DFT results

formula; space group; method; K0 [GPa]; expt.
Ag2Ni3Mn3FePd(AsO4)2(PO4)4; C2, No. 5; r2SCAN; 126; -
Ni4Nb2O9; P-3c1, No. 165; r2SCAN+U; 188; -
zinc blende InSb; -; r2SCAN; 43; bulk modulus 45.6 GPa (zincblende, ultrasonic)
Sr2AuTe; Cmcm; r2SCAN+rVV10; 36; -